Calculated properties

Calculations on Ag8Ga2Sb (C2/m) with PBEsol yield a mean distance from Ag to its 8 nearest neighbours of 2.863 Å.